| Compound | Symmetry | Functional | Stiffness matrix element C11 [GPa] | Stiffness matrix element C12 [GPa] | Stiffness matrix element C13 [GPa] | Stiffness matrix element C22 [GPa] | Stiffness matrix element C23 [GPa] | Stiffness matrix element C33 [GPa] |
|---|---|---|---|---|---|---|---|---|
| Ba2Ag | C2/m | r2SCAN meta-GGA | 19.2 | 9.9 | 6.4 | 24.3 | 7.1 | 29.1 |